Task: estimate the HSEsol result for Ti2NiAu (P4mm) (+1.2% isotropic strain within the (100) plane).
Answer: volume per atom 15 Å³/atom

Q: What does DFT (PBEsol) give for HfZr3C2N2 (Pmmm)?
A: The volume per atom is 12 Å³/atom.

Q: What does r2SCAN meta-GGA give for Cu4SnPbSe6 (Cm)?
A: The volume per atom is 24 Å³/atom.

Task: estimate the r2SCAN meta-GGA result for NaLa2C3O9F (P-6m2).
Answer: volume per atom 12 Å³/atom